Computed values

| Compound | Case | Theory | Remark | Electronic reaction energy [eV] | Reaction free energy with each gas at 1 bar (200 °C) [eV] | Reaction free energy with each gas at 1 bar (300 °C) [eV] | Reaction free energy with each gas at 1 bar (400 °C) [eV] |
|---|---|---|---|---|---|---|---|
| reaction 2/3 AlH3(N(CH3)3)(g) + 1/2 [CoCl2]2(g) → Co(s) + 2/3 AlCl3(g) + 2/3 N(CH3)3(g) + H2(g) | - | optB88-vdW//rev-vdW-DF2 | this method missed its lab check, putting depositions too far uphill | -2.58 | -3.15 | -3.26 | -3.37 |
| reaction Rh(EtCp)(CO)2(g) + 5/4 O2(g) → Rh(s) + cyclo[C(CHCH3)CHCHCHCH](g) + 2 CO2(g) + 1/2 H2O(g) | - | optB88-vdW//rev-vdW-DF2 | this method missed its lab check, putting depositions too far uphill | -5.05 | -5.80 | -5.95 | -6.10 |
| reaction MoCl5(g) + 5 Zn(C2H5)2(g) → Mo(s) + 5 Zn(C2H5)Cl(g) + 5 C2H4(g) + 5/2 H2(g) | - | optB88-vdW//rev-vdW-DF2 | this method missed its lab check, putting depositions too far uphill | 0.03 | -4.87 | -5.74 | -6.61 |
| reaction Ru(PF3)5(g) + 3 CH3CH2I(g) + 15 H2(g) → Ru(s) + 3 C2H4(g) + 5 PH3(g) + 15 HF(g) + 3 HI(g) | - | RPBE//rev-vdW-DF2 | this method missed its lab check, putting depositions too far uphill | 9.55 | 3.63 | 2.30 | 1.01 |
| gas-to-solid reaction forming one MoSi₂(s) from MoO₂Cl₂(g) and 5 SiH₂Cl₂(g), with 3 SiCl₂(g), 6 HCl(g) and 2 H₂O(g) as by-products | - | optB88-vdW//rev-vdW-DF2 | this method missed its lab check, putting depositions too far uphill | 6.94 | 3.82 | 3.16 | 2.50 |
| reaction Ru(Me-amd)2(CO)2(g) + SiCl4(g) → RuSi(s) + 2 CH3NCCH2(g) + 1/4 C2H4(g) + 3/2 HCN(g) + 2 CO(g) + 4 HCl(g) + 1/2 NH3(g) | Me-amd: N,N'-dimethylacetamidinate | optB88-vdW//rev-vdW-DF2 | this method missed its lab check, putting depositions too far uphill | 9.97 | 3.18 | 1.95 | 0.72 |
| the reaction 5/6 NbSi2(s) + Nb(CH3)3Cl2(g) → 11/6 NbC(s) + 7/6 SiC(s) + 1/2 SiCl4(g) + 9/2 H2(g) | - | r2SCAN+rVV10//rev-vdW-DF2 | this method missed its lab check, putting depositions too far uphill | -1.01 | -3.64 | -4.01 | -4.39 |
| reaction Pt(PF₃)₄(g) + 1/2 Si₂H₆(g) → PtSi(s) + 4 PF₃(g) + 3/2 H₂(g) | - | RPBE//rev-vdW-DF2 | this method missed its lab check, putting depositions too far uphill | 0.15 | -2.90 | -3.47 | -4.03 |
| reaction 4 RuAl(s) + RuH2(PF3)4(g) → 4 AlF3(s) + Ru2P(s) + 3 RuP(s) + H2(g) | - | RPBE//rev-vdW-DF2 | this method missed its lab check, putting depositions too far uphill | -14.56 | -13.59 | -13.39 | -13.18 |
| the reaction RuCp2(g) + 1/2 [Al(N(CH3)2)3]2(g) → RuAl(s) + 2 CpH(g) + 3 CH3NCH2(g) + 1/2 H2(g) | - | RPBE//rev-vdW-DF2 | this method missed its lab check, putting depositions too far uphill | 2.66 | -1.06 | -1.75 | -2.43 |
| reaction Ir(EtCp)(CO)2(g) + 1/2 O3(g) → Ir(s) + cyclo[C(CHCH3)CHCHCHCH](g) + 2 CO(g) + 1/2 O2(g) + 1/2 H2O(g) | - | rev-vdW-DF2 | this method missed its lab check, putting depositions too far uphill | 0.50 | -1.49 | -1.87 | -2.24 |
| reaction TiBr4(g) + 7/3 Al(CH3)3(g) + 7/2 H2(g) → TiAl(s) + 4/3 AlBr3(g) + 7 CH4(g) | - | RPBE//rev-vdW-DF2 | this method missed its lab check, putting depositions too far uphill | -4.84 | -4.52 | -4.57 | -4.60 |
| reaction 7 TiSi(s) + SiH3N(CH3)2(g) → 4 TiSi2(s) + 2 TiC(s) + TiN(s) + 9/2 H2(g) | - | r2SCAN+rVV10//rev-vdW-DF2 | not checked against measurements | -2.02 | -4.55 | -4.92 | -5.30 |
| reaction Mo3Si(s) + MoO2Cl2(g) → MoCl2(s) + SiO2(s) + 3 Mo(s) | - | r2SCAN+rVV10//rev-vdW-DF2 | this method missed its lab check, putting depositions too far uphill | -4.18 | -2.96 | -2.73 | -2.50 |
| the reaction Ir(acac)(CO)2(g) + AlH(CH3)2(g) → IrAl(s) + CH3C(O)CHCCH2(g) + 1/3 CH3CCH(g) + 3 CO(g) + 10/3 H2(g) | acac: acetylacetonate | optB88-vdW//rev-vdW-DF2 | this method missed its lab check, putting depositions too far uphill | 3.81 | -0.46 | -1.20 | -1.94 |
| reaction Co(acac)3(g) + 1/2 H2(g) + 2 SiH4(g) → CoSi2(s) + 2 CH2CO(g) + 5 C2H4(g) + CO(g) + 3 H2O(g) | acac: acetylacetonate | RPBE//rev-vdW-DF2 | this method missed its lab check, putting depositions too far uphill | 2.35 | -3.67 | -4.91 | -6.13 |